A Bi_Te center (site 2 of 3) in HgZn5Se3Te3 (No. 8) (1 in 9) was studied in DFT-PBEsol (remark: doubtful), where its substitution energy E_sub equals 1.87 eV. Within HISS, the (010) surface of GaTaO4 (Pnc2) (11.6 Å film) (remark: doubtful: it includes the strain energy of another functional's geometry) is found to have a surface energy of 2.01 J/m². Ba2LaNbO6 (C2/m) was studied in DFT-r2SCAN, where its a equals 10.53 Å, its b lattice parameter equals 6.092 Å and its c-axis length equals 6.172 Å. Within DFT-HSE06, a (100)-oriented CaAuZn3 surface (No. 107) (8.1 Å film) is found to have a WF of 3.53 eV. Within DFT-PBEsol, SeO2 (No. 92) (remark: doubtful) is found to have a theoretical band-gap energy of 2.57 eV. A neutral Si vacancy in YNiCuSi2 (I-4m2) (25-atom cell, from the pure elements) was studied in DFT-PBEsol, where its formation energy equals 2.95 eV. Within DFT-HSE06, a Co_Al center in delafossite AgAlO2 (No. 166) (1 in 16) is found to have a substitution energy E_sub of 4.25 eV. A neutral H interstitial in WMo3S6Se2 (Imm2) (24-atom cell) was studied in HSE06+D3(BJ), where its theoretical HOMO-LUMO gap equals 0.000 eV. Within DFT-PBEsol, a (100)-oriented GaAl4P2As3 surface (No. 119) (5.9 Å film) is found to have a valence band maximum below the vacuum level of 5.40 eV. Within DFT-PBEsol, a neutral La interstitial in La2BiTe (I41/amd) (32-atom cell) is found to have a N(E) within ~0.4 eV of E_F of 0.609 states/eV per atom. Within DFT-PBEsol, MoPt3Cu2 (No. 123) is found to have a compression modulus of 244 GPa. Within DFT-HSE06, In substituting for Zr in ZrGe2N4 (Cc) (16.7% In) is found to have an a of 6.472 Å, a b lattice parameter of 9.963 Å, a c-axis length of 5.883 Å, a mean dopant–neighbour distance over the 6 closest atoms of 2.296 Å and a relative change in volume per atom of 0.937 %. Within DFT-r2SCAN, Fe3Al2Si (No. 194) is found to have a N(E) within ~0.4 eV of E_F of 0.435 states/eV per atom, a spin polarization ratio near the Fermi energy of -16.38 % and a maximum site-projected spin moment of 1.954 Bohr magnetons. Within DFT-r2SCAN, a neutral Va_Te center in a sheet of InSiTe3 (30-atom cell) is found to have a theoretical widest gap in the density of states around E_F of 1.067 eV and a theoretical HOMO-LUMO gap of 1.067 eV. Within DFT-PBEsol, Zn substituting for Mn in MnCo2Al (Fm-3m) (1 in 8) is found to have a substitution energy E_sub of 0.45 eV. A neutral Va_W center (site 2 of 2) in TiW2MoAl12 (No. 25) (32-atom cell) was studied in DFT-r2SCAN, where its N(E) within ~0.4 eV of E_F equals 0.315 states/eV per atom. SnMoO4 (I41md) was studied in PET-OMat-S (machine-learned potential) (remark: not the ground state), where its modulus of rigidity (Hill average) equals 73.99 GPa, its VRH-averaged elastic modulus E equals 196.9 GPa, its single-crystal elastic constant C11 equals 386.6 GPa, its single-crystal elastic constant C12 equals 15.91 GPa, its single-crystal elastic constant C13 equals 145.3 GPa and its single-crystal elastic constant C33 equals 386.7 GPa. MgPd2Ga (No. 225) was studied in DFT-PBEsol, where its N(E) within ~0.4 eV of E_F equals 0.397 states/eV per atom. Within DFT-r2SCAN, Zr5Al3 (I4/mcm) is found to have a N(E) within ~0.4 eV of E_F of 1.026 states/eV per atom. a (11-20)-oriented Zr2PbC MAX phase surface (5.1 Å film) was studied in HSEsol (remark: doubtful), where its N(E) within ~0.2 eV of E_F equals 0.489 states/eV per atom. Within DFT-PBEsol, a neutral vanadium antisite on the Sb site in SbVO4 (No. 109) (24-atom cell, from the pure elements) is found to have a formation energy of -3.12 eV. Within HSE12s, a (001)-oriented AuAlS2 surface (No. 15) (5.8 Å film) is found to have an electron affinity χ of 3.54 eV. a (010)-oriented Pd4CuSn surface (No. 12) (17.2 Å film) was studied in DFT-HSE06, where its N(E) within ~0.2 eV of E_F equals 0.323 states/eV per atom. Within rev-vdW-DF2, a neutral Va_Mo center (next to 3 S and 3 Se) in Mo2SSe2Te (No. 156) (24-atom cell, from the pure elements) is found to have a formation energy of 5.50 eV.